DFT results

HSE06+D3(BJ) run on C7H7IN2O in P-1 finished: calculated min. direct gap = 2.937 eV